r²SCAN gives an ordered alloy with Ga substituting for 1 of 16 Ru atoms in Ru (P6$_{3}$/mmc) (neutral Ru$_{15}$Ga supercell, space group P$\bar{6}$m2, uniaxial tension along [0001], all other stress components relaxed) (remark: not checked against measurements; run without spin, though a magnetic state lies lower at the highest stress; earlier instabilities weren't tested; the pure host has one before its peak) an ideal tensile strength (first maximum of the true stress) of 31.9 GPa, an engineering tensile strain at peak stress of 12.5 % and a relative change in theoretical tensile strength σ$_{th}$ vs. the pure host of -29.8 %.